1. Ba2ZnWO6 in Fm-3m, no. 225, +2.4% uniaxial strain along [110]: WC hole mass (harmonic mean over directions) 1.520 m_e, energy relative to the unstrained cell 3.980 meV/atom, uniaxial stress, positive in tension 3.908 GPa
2. Ga5AlP3As3 in Cm, no. 8: PBEsol volume 21.4 Å³ per atom
3. GeSe2 in P3221, no. 154: PBE+D3(BJ) volume 26.1 Å³ per atom
4. ordered In2.5Al0.5N2P in Cm, no. 8, +3.6% uniaxial strain along [100], other dimensions held: PBE computed band gap 0.00 eV
5. zinc-blende SiC, +4.5% biaxial strain in the (001) plane: HSE06@PBE computed smallest direct gap 5.591 eV [experiment: unstrained SiC (cubic, F-43m): smallest direct gap = 6.0 eV (300 K)]
6. ordered Hf0.75Zr0.25O2 in I-42m, no. 121, on the lattice of Hf3TiO8: r²SCAN+SOC mean electron effective mass 0.94 electron masses
7. AlB3N2P2 in R3m, no. 160: GFN1-xTB (tight binding) (remark: without LO-TO splitting) highest zone-center phonon frequency 869 cm⁻¹
8. FePd in Pm-3m, no. 221: MEAM (force field) (remark: not the ground state) energy relative to the CuPt type structure 181.3 meV/atom
9. ZnGaPS in R3m, no. 160: PBEsol static dielectric constant 10.9
10. Ga7P4As2Sb in R3m, no. 160, -1.5% uniaxial strain along [0001]: PET-OMAD-S+D3(BJ) (machine-learned potential) volume 21.1 Å³ per atom
11. ZrPtAs2Cl2 in P2/m, no. 10, at 3 GPa: PBE density of states within about 0.2 eV of the Fermi level 0.388 states/eV per atom
12. stannite Cu2CdSnSe4 in I-42m, no. 121: PBEsol density 5.810 g/cm³, mean distance to the nearest neighbour 2.451 Å, lattice constant a 5.813 Å, lattice constant c 11.40 Å, mean distance from the Cd site to its 4 nearest neighbours 2.645 Å [experiment: density = 5.77 g/cm³ (tetragonal, calculated from lattice parameters, X-ray), a = 5.834 Å (tetragonal)]